CuAg4, (001) film, around 9 Å thick, {111} surface in the parent cubic setting
functional: WC
N(E) within ~0.2 eV of EF: 0.301 states/eV per atom

tetragonal PbCa(110) [P4/mmm], slab thickness = 12.6 Å
functional: r2SCAN meta-GGA
remark: doubtful
N(E) within ~0.2 eV of EF: 0.594 states/eV per atom